Computed values

compound  space group  case  theory  remark  atomic volume [Å³/atom]
PbCdSn$_{2}$Se$_{4}$  P2/m, No. 10  -  HSE06 hybrid DFT  -  26.7
Mg$_{2}$Cd$_{2}$Se$_{3}$S  Imm2, No. 44  -  PET-OMAD-S (machine-learned potential)  -  20.7
Co$_{4}$Ga$_{3}$Ge  P4/mmm, No. 123  -  HSE12s  doubtful  14.8
Nb$_{6}$Cr  C2/m, No. 12  -0.5% uniaxial deformation along [100]  HSE12s  -  17.0
RuNi3Si8  Pm-3m  +0.8% biaxial strain in the (001) plane  MACE-MPA-0 (machine-learned potential)  -  13.9
In$_{3}$AlSbAs$_{3}$  Pmm2, No. 25  -  HSE12+SOC  -  28.4
Ta$_{3}$CN$_{2}$  Amm2, No. 38  -  rev-vdW-DF2  -  11.6
MgTiRhIn  F$\bar{4}$3m, No. 216  -  HSE06 hybrid DFT  -  16.4